{"formula": "In2Ga3As4Bi", "sg": "I-4m2", "xc": "GGA-PBEsol", "formation energy [eV/atom]": -0.15}
{"formula": "H4 La4 S2 Se1 Te1", "sg": "C2/m, No. 12", "case": "+2.4% (001) biaxial strain, out-of-plane dimension fixed", "xc": "GGA-PBEsol", "lowest optical phonon at the zone centre (negative if imaginary) [cm⁻¹]": 78.13, "mean electronic relative permittivity": 8.359, "long-wavelength refractive index (mean over directions)": 2.891}